When the reaction of adsorbed MoO₂Br₂ with adsorbed Si(CH₃)₃ to form adsorbed MoO₂Br and SiBr(CH₃)₃ on Mo(110) is calculated with RPBE//rev-vdW-DF2 (remark: the saddle is only one stage's, and another may be higher; DFT didn't follow the whole path), the activation barrier from the separately adsorbed reactants is 1.64 eV.
When the CH₂CCHCH + O → CHCHCCH + OH reaction with all species adsorbed on Ru(10-15) is calculated with rev-vdW-DF2 (remark: this method missed its lab check), the activation barrier from the separately adsorbed reactants is 1.34 eV.